Calculated properties

BiSbTe3 (space group No. 160), two-dimensional crystal, 2 layers; PBE+D3(BJ); hole effective mass mh* harmonically averaged over directions: 0.233 m0
ScBiSb2Se3Te3 (space group No. 6); revTPSS; hole effective mass mh* harmonically averaged over directions: 0.657 m0